[r²SCAN+rVV10] monoclinic (P21/c) HfO2 with Al on 6.25% of the cation sites and compensating vacancies on 1.56% of the O sites, clamped to the polar phase's (111) plane at -1% biaxial strain, in its own lowest orientation, one quasi-random Hf30Al2O63 cell (remark: the monoclinic phase is strongly distorted): effective coordination number of aluminum = 4.6, average length of bonds to Al = 1.865 angstrom, effective coordination number of hafnium = 6.2, average length of bonds to Hf = 2.109 angstrom, effective coordination number of oxygen = 3.1, average length of bonds to O = 2.092 angstrom
[PBE0-D3(BJ)/SMD//B3LYP-D4 with 12 explicit outer waters] aqueous-phase conversion of [RuF4(H2O)2]⁻ to [RuF4(OH)(H2O)]²⁻ with release of H⁺ (remark: the same calculation in ωB97M-V/SMD missed its lab check; the method's mean absolute error on like measurements is 2.2 log units): pK_a at 25 °C = 7.2
[PBE0-D3(BJ) on r²SCAN+rVV10 geometries] SiO2 (amorphous, Si:OH = 6:1, model formula Si36O75H6), reaction Si-O + HCl → Si-Cl + H-O of one molecule with one Si-O bond, mean over 3 typical bonds (remark: the same calculation in r2SCAN+rVV10 missed its lab check on reaction energies; the glass is a bond-switching model; at some sites the attacked bond doesn't fully break; at some sites it includes a lasting rearrangement of the glass): ΔEr with respect to the isolated gas molecule and the empty glass host (exothermic if < 0) = 0.75 eV
[LDA] wurtzite Al0.67Sc0.33N with Zn on 2.08% of the cation sites and Hf on 2.08% of the cation sites, stress-free, one quasi-random Al30Sc16HfZnN48 cell, single domain (remark: not checked against measurements): C11 = 304 GPa, C12 = 160 GPa, C13 = 142 GPa, C33 = 179 GPa, C44 = 100 GPa
[scalar-relativistic r²SCAN] Cl + Br system (two neutral atoms in free space), lowest electronic state found: E(HOMO) at a distance of 0.5 Å = -3.32 eV, E(HOMO) at a distance of 0.6 Å = -4.37 eV, E(HOMO) at a distance of 0.7 Å = -3.64 eV, E(HOMO) at a distance of 0.8 Å = -3.89 eV, E(HOMO) at a distance of 0.9 Å = -3.97 eV, E(HOMO) at a distance of 1 Å = -4.09 eV
[r2SCAN] InGaZnO4 (amorphous, quench rate = 270 K/ps), O atom (bonded to 1 In and 3 Zn; 3.06 Å from the defect) at interstitial H (charge -1; as H on metal; nearest metals In at 1.9 Å, In at 1.9 Å, Zn at 2.9 Å, Ga at 3.1 Å and Zn at 3.7 Å) (remark: such values missed their lab check; a learned potential made the glass; usually not the lowest form at this charge; the sign means little, as η is near 1): ¹⁷O QCC (C_Q) = -3.31 MHz, η (EFG) = 0.98
[B2GP-PLYP-D3(BJ)//ωB97X-D3(BJ)] electron-impact ion-pair formation from gas-phase MoOF3 giving MoF3⁺ and O⁻ (remark: not checked against measurements): 0 K thermochemical limit for the reaction = 14.31 eV
[rev-vdW-DF2] gaseous Ru(C5H4I)(C5H5) (C5H4I has SMILES Ic1cc[cH-]c1), from the crystal with space group Pc, 4 formula units per primitive cell, hypothetical packing copied from the Fe analogue: net dipole moment = 1.89 D, ⟨Ru–C⟩ = 2.181 angstrom
[HSE06 on r²SCAN geometries] interstitial Cu atom in amorphous hydrogenated silicon carbonitride, a-SiCN:H, containing 21 at.% H, charge +2, Fermi level at mid-gap, mean over cells' lowest sites (remark: not checked against measurements; the glass is a bond-switching model; the guest binds to a flaw of the glass in some cells; an electronic state is unsure; the glass settled further in some cells): dissolution energy with respect to a free Cu atom = -0.15 eV
[harmonic transition-state theory on r²SCAN+rVV10//rev-vdW-DF2] the reaction SiCl2N(C(CH3)(NCH3))(CH3)* → SiClN(C(CH3)(NCH3))(CH3)* + Cl* on Co/Si-terminated CoSi(100) (remark: the same calculation in rev-vdW-DF2 missed its lab check on barriers; the slab's lower magnetic state isn't used): log10 of the rate constant of the forward reaction in s⁻¹ at 200 °C = 5.2, log10 of the rate constant of the forward reaction in s⁻¹ at 300 °C = 6.6, log10 of the rate constant of the forward reaction in s⁻¹ at 400 °C = 7.6, log10 of the reverse reaction rate per site in s⁻¹ at unit coverages and 300 °C = 9.2
[harmonic transition-state theory on optB88-vdW//rev-vdW-DF2] reaction Sc(MeCp)2* → Sc(cyclo[C(CH2)CHCHCHCH])(MeCp)* + H* on Al/Sc-terminated Al3Sc(111) (remark: the same calculation in rev-vdW-DF2 missed its lab check on barriers): log10 of the rate constant of the forward reaction in s⁻¹ at 200 °C = 1.9, log10 of the rate constant of the forward reaction in s⁻¹ at 300 °C = 3.8, log10 of the rate constant of the forward reaction in s⁻¹ at 400 °C = 5.2, log10 of the reverse reaction rate per site in s⁻¹ at unit coverages and 300 °C = 3.8
[r2SCAN] Rh (rhodium) [Fm-3m], substitutional Cr on the Rh site at the maximum of the generalized stacking fault energy (GSFE) curve for 1/6[11-2] slip on the (111) plane (remark: not checked against measurements): E_seg at the site nearest the fault plane, negative for binding = 0.032 eV, segregation energy at the lowest-energy site near the fault (negative = bound) = -0.077 eV, change in fault energy per 1% of sites, estimated for a dilute random solid solution = -2.1 mJ/m²